1. (0001)-cut slab of B4 (wurtzite, P63mc) GaN with 6 cationic layers and vacuum on both sides, 2×2 cell of 35 Å², 1 N³⁻ adsorbed on the positive-polarization face and 1 N³⁻ vacancies on the negative-polarization face: r2SCAN+rVV10 (remark: not checked against measurements) effective coordination number in cation layer 1 (counted from the polarization's positive face) 3.7, effective coordination number in cation layer 2 (counted from the polarization's positive face) 3.9, effective coordination number in cation layer 3 (counted from the polarization's positive face) 4.0, effective coordination number in cation layer 4 (counted from the polarization's positive face) 4.0, effective coordination number in cation layer 5 (counted from the polarization's positive face) 4.0, effective coordination number in cation layer 6 (counted from the polarization's positive face) 3.1
2. free-standing (011) slab of polar orthorhombic (Pca21) Hf₀.₅Zr₀.₅O₂ with 8 cation layers, polar axis along c, alternating Hf/Zr layers, 3 OH⁻ added to the positive face and 3 H⁺ to the negative face per 1×2 cell (75 Å²): r2SCAN+rVV10 (remark: not checked against measurements; it may have no barrier to the lower form; only metastable) effective coordination number in cation layer 1 (counted from the polarization's positive face) 5.4, effective coordination number in cation layer 2 (counted from the polarization's positive face) 6.8, effective coordination number in cation layer 3 (counted from the polarization's positive face) 6.7, effective coordination number in cation layer 5 (counted from the polarization's positive face) 7.0, effective coordination number in cation layer 6 (counted from the polarization's positive face) 6.7
3. freestanding (001)-oriented film of TiO₂ in the α-PbO₂ structure (Pbcn, 6 cation layers thick), 2×1 slab supercell, top and bottom each binding 2 HF per 50 Å² cell, (hkl) in the 4.5 × 5.5 × 4.9 Å setting: r2SCAN+rVV10 (remark: not checked against measurements) effective coordination number in cation layer 1 (counted from the surface, mean of both faces) 4.8, effective coordination number in cation layer 2 (counted from the surface, mean of both faces) 5.5, effective coordination number in cation layer 3 (counted from the surface, mean of both faces) 5.5
4. (112̄0)-cut slab of B4 (wurtzite, P63mc) ZnO with 10 cationic layers and vacuum on both sides, 1 O replaced by 2 Cl apiece on each surface per 29 Å² cell: r2SCAN+rVV10 (remark: not checked against measurements) effective coordination number in cation layer 1 (counted from the surface, mean of both faces) 3.9, effective coordination number in cation layer 2 (counted from the surface, mean of both faces) 3.9, effective coordination number in cation layer 3 (counted from the surface, mean of both faces) 4.0, effective coordination number in cation layer 4 (counted from the surface, mean of both faces) 4.0, effective coordination number in cation layer 5 (counted from the surface, mean of both faces) 4.0